Computed values

wurtzite Al0.67Sc0.33N with La on 16.7% of the cation sites, (0001) film at 0% biaxial strain, one quasi-random Al24Sc16La8N48 cell, single domain by r2SCAN meta-GGA (remark: the same calculation in r2SCAN+rVV10 missed its lab check) → effective piezoelectric coefficient d33,f of a clamped film along the film normal 10.11 pm/V
aqueous cleavage of the Ge-Ge bond of Ge(GeH3)(OH)2-GeH3 (a cluster model of germanium) by F⁻ with NH4⁺, 3 further explicit waters, etchant at 1 mol/L, its parts already together, associative path by ωB97M-V/SMD//B3LYP-D4 (remark: this method missed its lab check) → Eel(product complex) − Eel(separated reactants) -20.6 kJ/mol
CH3C(C)CH2 adsorbate on γ-phase TiAl(110) with Al termination by r2SCAN+rVV10//rev-vdW-DF2 (remark: the same calculation in rev-vdW-DF2 missed its lab check; the slab's lower magnetic state isn't used) → reaction energy of formation from gaseous CH4 and gaseous H2 4.02 eV
one Hf atom filling a monovacancy 1.8 Å beneath the Cu(100) surface by r2SCAN+rVV10 on rescaled rev-vdW-DF2 geometries (remark: the same calculation in rev-vdW-DF2 missed its lab check on pure metals) → substitution energy E_sub (Hf on the Cu site, elemental solid reference states) 0.16 eV, energy change on moving the impurity to this site from an equivalent site 5.4 Å below the surface -0.13 eV
a-Al3O3N, reaction Al-N + H2O → Al-OH + H-N of one molecule with one Al-N bond, at one 1.82 Å bond picked as typical, with the attacked Al bonded to 2 O and 2 N, and the leaving N to 4 Al at angles of 106°, 115° and 127° to the bond by r2SCAN+rVV10 (remark: barely checked against measurements; a learned potential made the glass; other bonds change too; probably about 0.2 eV too low, to judge by coupled cluster on molecules; the search is unsure in glasses with a metal; the attacked bond doesn't fully break) → ETS (vs. free gas + empty glass) 1.80 eV
(110)-oriented 180° domain boundary in polar orthorhombic HfO2, space group Pca2_1, with the tetragonal pattern reversed and the polar layers in register by HSE06 on r2SCAN+rVV10 geometries (remark: not checked against measurements) → domain-wall energy 205.8 mJ/m², wall-migration barrier for the entire wall advancing one step, each O staying in its own cation tetrahedron 603.5 mJ/m²
gaseous isopropylamine (iPrNH2), C atom (bonded to H, N and 2 C), isolated molecule by HSE06 ΔSCF on r2SCAN+rVV10 geometries → C 1s binding energy (referenced to the vacuum level, calibrated to one measured line) 291.52 eV, XPS chemical shift of C 1s vs. C bonded to 4 H in CH4(g) 0.68 eV
gas-phase reaction GeH2F2 → GeH2F + F by PBE0-D3(BJ) → bond dissociation enthalpy at 298 K 523.4 kJ/mol, entropy of reaction at 298 K and 1 bar 145 J/(mol K)
the gas-phase dissociative ionization e⁻ + SiH2BrI → SiH2I + Br⁺ + 2 e⁻ by ωB97M-V//ωB97X-D3(BJ) (remark: not checked against measurements) → 0 K thermochemical threshold energy 15.55 eV
4H-silicon carbide [P63mc], F_i–Al_Si pair, 4H polytype, charge 0, Cs symmetry, local vibrational mode: the 4th highest of 4, mostly of atoms other than the defect's F and Al, in a phonon gap by r2SCAN meta-GGA (remark: its lab check passed, but had no case like this) → ¹²C→¹³C isotope shift of the harmonic frequency for one C atom 2.36 Å from the defect's Al -19.3 cm^-1
InGaZnO4 in a low-density amorphous state at 5.53 g/cm³, O atom (bonded to 1 In, 1 Ga and 2 Zn at 1.87 to 2.21 Å), defect-free, quenched sample 4 by HSE06 on r2SCAN geometries (remark: such values missed their lab check; a learned potential made the glass) → nuclear quadrupole coupling constant C_Q of ¹⁷O -2.14 MHz
3C polytype of SiC (F-43m) with antimony substituting for 3.12% of the silicon at a dopant density of 1.5×10²¹ cm⁻³, periodic array of neutral dopants, at the undoped r2SCAN lattice by r2SCAN meta-GGA (remark: not checked against measurements) → average relative change in lattice parameter for an unconstrained cell 0.444 %, solute lattice expansion coefficient (linear strain per solute number density) 2.94 Å³, calculated band gap change due to dopant-induced lattice strain alone 0.009 eV
P42/nmc-phase ZrO2 whose cation sites are 12.5% Er and whose O sites are 3.12% vacant, the vacancies compensating the dopant, stress-free, one quasi-random Zr28Er4O62 cell by DFT-LDA (remark: the same calculation in r2SCAN+rVV10 missed its lab check; a more distorted form of the stress-free polar phase is lower) → E − E_Pca2_1 -71.2 meV per formula unit
addition of neutral H4SiO4 to [Zr(H3SiO4)(OH)3(H2O)2] yielding [Zr(H3SiO4)2(OH)2(H2O)3] in aqueous medium, ligand, in any protonation state: silicate by PBE0-D3(BJ)/SMD//B3LYP-D4 with 12 explicit outer waters (remark: not checked against measurements, and ωB97M-V/SMD's mean absolute error on binding constants is 1.8 log units) → log10(Keq) at T = 25 °C -1.6
the reaction AlH3(N(CH3)3)(g) + MoO2I2(g) → Mo(s) + 1/2 AlI3(g) + 1/2 AlI(g) + HCN(g) + 2 CO(g) + 11/2 H2(g) by r2SCAN+rVV10//rev-vdW-DF2 (remark: this method missed its lab check, putting depositions too far uphill) → ΔE_elec of reaction 6.22 eV, reaction free energy ΔG(T = 200 °C, pi = 1 bar for each gas) 0.37 eV, reaction free energy ΔG(T = 300 °C, pi = 1 bar for each gas) -0.64 eV, reaction free energy ΔG(T = 400 °C, pi = 1 bar for each gas) -1.65 eV
hydrogen-passivated Si(100)-2×1 surface with a single H on every dimer atom, C atom (in C11H21O2; bonded to 2 C and O) of reacted 2,2,6,6-tetramethyl-3,5-heptanedione (enol) (turned into C11H21O2 (with H from the slab, on Si)), coverage 0.42 per nm² by HSE06 ΔSCF on r2SCAN+rVV10 geometries (remark: its lab check passed, but had no case like this; other products may be lower) → C 1s BE (vs. E_vac of the adsorbate-free surface, one-point calibration to experiment) 290.55 eV